First-principles data

| Crystal | Space group | Theory | Maximum spin magnetic moment on a single atom [μ_B] |
|---|---|---|---|
| BaVF5 | Pmma | r²SCAN | 1.870 |